DFT results

We ran TASK on an As vacancy near the Al2O3/Ga-terminated GaAs(001) interface (d = 4.7 Å from interface 1 on the GaAs side, upper GaAs (001) face with cation termination contacting Al2O3, 4×Ga coordination) (remark: one site in one model; the defect moves or rebonds away from this site; the same calculation in HSE06 missed its lab check) and found that its defect transition level (-1/-3) above EV of GaAs is 0.77 eV.
When a single arsenic vacancy near the interface of fully strained Al0.25Ga0.75As on (001)-oriented GaAs (7.8 Å deep in Al0.25Ga0.75As from interface 2, site coordinated by 1 Al and 3 Ga) is calculated with HISS (remark: one site in one model; not converged with the cell's size; the same calculation in HSE06 missed its lab check), the defect transition level (-1/-3) above EV of GaAs is 1.33 eV.